DFT results

| crystal | symmetry | method | bulk modulus [GPa] |
|---|---|---|---|
| lanthanum aluminum oxide La3AlO6 | Cmc2_1, orthorhombic | r²SCAN+rVV10 | 130 |